Simulation summary

compound & symmetry & functional & electron effective mass [m_e] \\
\hline
Ag2GeS2Te & Cmc21 & WC & 0.09 \\